{"formula": "TaNb2Cr2Mo", "sg": "Cmmm", "case": "+2.4% biaxial strain in the (010) plane", "xc": "PBEsol", "cell volume per atom [Å3/atom]": 15.4}